First-principles data

Compound, Space group, Method, E_f [eV/atom]
Mn3CoSb5, P63/mmc, r2SCAN+rVV10, 0.06